Calculated properties

1. orthorhombic Mo3VTa (space group Cmcm, No. 63): DFT (r2SCAN) L* (CIELAB colour) 82, a* (CIELAB colour) 0.00, yellowness (b*) 0.00, C* 0.00
2. rhombohedral Pt3Ca4 (space group R-3m, No. 166): DFT (r2SCAN) L* (CIELAB colour) 78, a* (CIELAB colour) -1, yellowness (b*) -6, C* 6
3. LiY4Se5 (space group I4/m): DFT (r2SCAN) L* (CIELAB colour) 49, a* (CIELAB colour) 40, yellowness (b*) 26, C* 48
4. LiIrGa2 (space group Fm-3m): DFT (r2SCAN) L* (CIELAB colour) 70, a* (CIELAB colour) 12, yellowness (b*) -2, C* 12
5. rhombohedral AgPd2Ge4 (space group R-3m, No. 166): DFT (r2SCAN) L* (CIELAB colour) 84, a* (CIELAB colour) 0.00, yellowness (b*) -1, C* 1
6. TcBe22 (space group Fd-3m): DFT (r2SCAN) L* (CIELAB colour) 79, a* (CIELAB colour) -5, yellowness (b*) 5, C* 7
7. tetragonal PtYLa (space group P4/nmm, No. 129): DFT (r2SCAN) L* (CIELAB colour) 78, a* (CIELAB colour) 0.00, yellowness (b*) 14, C* 14
8. trigonal Ga6Ta10N (space group P-31m, No. 162): DFT (r2SCAN) L* (CIELAB colour) 79, a* (CIELAB colour) -2, yellowness (b*) 3, C* 4